Simulation summary

diffusion of the pair of substitutional Nb and a vacancy on Al sites along the Σ5 (310)[001] symmetric tilt grain boundary in CsCl-type IrAl | r²SCAN (remark: not checked against measurements) | defect segregation energy, E_seg, from the IrAl bulk to the boundary (negative for attraction): -1.51 eV